Calculated properties

r²SCAN+rVV10 run on Ga₂S₃ (gallium(III) sulfide) (space group R-3m, rhombohedral), (01-18) surface (remark: perhaps lowered by a distortion) finished: surface energy = 0.3 J/m²